Computed values

According to PET-MAD-S 1.6 (machine-learned potential), HfTiNbN3 in P3m1 has a minimum optical phonon frequency ω_min at the Γ point (imaginary modes negative) of 110.4 cm-1.

At the rVV10 level, trigonal GeSb4Te7 (-1.6% (0001) biaxial strain) shows a lattice strain Δd/d0 of the (0001) planes of 1.761 %.

At the PBE level, ZnBi2O6 in P42/mnm (+3% biaxial strain in the (001) plane, other dimensions held) shows a strain energy of 15.48 meV atom⁻¹ and an average in-plane stress (σxx + σyy)/2 (tensile > 0) of 6.013 GPa.

According to PBE+D3(BJ), Mg2BiCl in R3m (remark: doubtful: the gap is so narrow that the bands may be inverted) has a directionally averaged hole effective mass (harmonic mean) of 0.070 m₀.

According to PBEsol, LiO in P-62m has an εs of 9.

According to LDA, ReO3-type WO3 (+1.6% (110) biaxial strain, out-of-plane dimension fixed) has a calculated band gap Eg of 0.5 eV. When unstrained WO3 (P21/c) is measured, the band gap is 2.7 eV (indirect).

At the PBE level, KNa2SbBr6 in P4/m shows a formation energy from the elements of -1.2 eV per atom.

According to PBE+D3, delafossite LaCuO2 in R-3m has a calculated band gap Eg of 2.6 eV.

At the rVV10 level, ordered Mg0.5Zn0.5SnO2 in P4mm shows a volume per atom of 16 Å³/atom.

According to PBE, Sc5In2N7 in I4/mmm (remark: doubtful: the gap is so narrow that the bands may be inverted) has a directionally averaged hole effective mass (harmonic mean) of 0.376 m₀.

According to PBE, AuCd in P63/mmc has a density of states within about 0.2 eV of the Fermi energy of 0.266 states/eV per atom, a mean carrier speed at the Fermi energy of 11.27 10⁵ m/s, a Drude plasma energy ħω_p averaged over directions of 6.777 eV, a Drude plasma frequency for light polarized in the basal plane of 6.853 eV, a free-carrier plasma energy in the c direction of 6.621 eV and a mean ρ0 × λ over crystal directions of 13.26 10⁻¹⁶ Ω m².

At the LDA level, Ag2In2SSe3 in C2 (-1.5% uniaxial strain along [100]) shows a calculated band gap Eg of 0.0 eV.